Within diffusion Monte Carlo on cohesion (with LDA's fixed nodes, against r²SCAN), beta-SbO2 in C2/c is found to have a correction by diffusion Monte Carlo to the cohesive energy of 0.05 eV per atom. AgCdGaTe3 in No. 122 was studied in G0W0@r²SCAN (with r²SCAN's spin-orbit coupling added), where its calculated least direct gap by G0W0 with spin-orbit coupling equals 1.12 eV and its calculated excess of the least direct gap over the band gap by G0W0 with spin-orbit coupling equals 0.00 eV. Within r²SCAN+rVV10, Zr2Se3 in C2/m is found to have a bulk modulus of 75 GPa. The (010) surface of Zn4MnSe4S in Imm2 (another cut) was studied in r2SCAN meta-GGA, where its surface energy equals 0.4 J/m2.